Simulation summary

| compound | case | functional | remark | smallest W-Ti spacing around the W solute [angstrom] | smallest W-Al spacing around the W solute [angstrom] | smallest W-Sc spacing around the W solute [angstrom] | Hirshfeld magnetic moment of the tungsten solute [μB] | V_Voronoi of the W solute [Å^3] |
|---|---|---|---|---|---|---|---|---|
| atom of tungsten replacing aluminum at the coincidence interface joining the (111) face of Al₃Sc to the (0001) face of titanium | most stable site, one solute atom per 0.87 nm², matched at 1:4 surface cells, rotated by 0°, Ti strained by -1.6% and -1.6% | r2SCAN | an idealized interface, with no sites tried inside the Ti | 2.73 | 2.80 | 2.92 | 0.00 | 16.6 |